Calculated properties

ZnCd2Mg2S5(010) slab (space group Cm), 4.0 Å thick film; HSE06 hybrid DFT; calculated band gap 3.8 eV